## clean (111) surface of copper, reaction [C4H4N]* + Hf(NMe2)4 → NMe2* + [C4H4N]Hf(NMe2)3* (Hf(NMe2)4 = tetrakis(dimethylamido)hafnium) at a full inhibitor layer of pyrrole (bound by pyrrole → C4H4N* + ½ H2; 4.0 per nm²), in-plane cell area 1.48 nm²
r²SCAN+rVV10 results
remark: not checked against measurements
energy of the transition state with respect to the separated reactants: 0.96 eV
E_TS − E_IS, with the adsorbed state as initial state (IS): 1.78 eV

## dissociation of adsorbed CH3CHNHCH3 into adsorbed CH3CNHCH3 and H on Ru(10-15)
harmonic transition-state theory on r²SCAN+rVV10//rev-vdW-DF2 results
remark: the same calculation in rev-vdW-DF2 missed its lab check on barriers
log10 of the forward rate constant in s⁻¹ at 200 °C: 8.6
log10 of the forward rate constant in s⁻¹ at 300 °C: 9.5
log10 of the forward rate constant in s⁻¹ at 400 °C: 10.1
log10 of the reverse rate constant in s⁻¹ at 300 °C, per site at unit coverages: 6.7

## TiCp adsorbed on Al-terminated γ-TiAl(110)
RPBE//rev-vdW-DF2 results
remark: the same calculation in rev-vdW-DF2 missed its lab check
formation energy (reference species: Ti(s), CH4(g), H2(g)): 4.85 eV

## 2H-MoSe2 [P63/mmc], interstitial F
DD-RSH-CAM results
F–Se nearest-neighbour bond length for charge +1: 1.71 Å

## gas-phase dissociative ionization e⁻ + Ta(NtBu)(NEt2)3 → Ta(NtBu)(NEt2)2 + NEt2⁺ (rearranged) + 2 e⁻
B2GP-PLYP-D3(BJ)//ωB97X-D3(BJ) results
remark: not checked against measurements
thermochemical onset at 0 K: 9.20 eV

## IrAl [Pm-3m], free-standing 0.81 nm diameter [111] nanowire, 20 atoms per repeat, as Al10Ir10
PBEsol + non-self-consistent spin-orbit coupling on rescaled r²SCAN geometries results
electronic density of states at the Fermi energy, N(E_F): 0.573 states/(eV atom)

## clean TiN(100) surface, reaction Mo(C6H6)2 → C12H11Mo* + H* (by C-H scission, on the surface's metal atoms), 1.16 nm² supercell, gas pressure 10 Pa
transition-state theory on r²SCAN+rVV10 results
remark: this method missed its lab check on sticking probabilities; a structure isn't fully relaxed
lg(k_rev/s⁻¹), T = 250 °C: -14.1
log10 of the reactive sticking probability at 250 °C: -6.5

## gas-phase reaction Al(Me-amd)(CH3)2 → AlH(CH3)2 + CH3NC(CH3)NCH2, Me-amd: N,N'-dimethylacetamidinate
transition-state theory on ωB97M-V with Lindemann falloff results
remark: this method missed its lab check on main-group rates; the saddle lies below the separated products; a bond opens before this saddle, over an unknown barrier
upper-limit log10 k (k in s⁻¹) at 300 °C with 100 Pa of N2 as bath gas: -9.1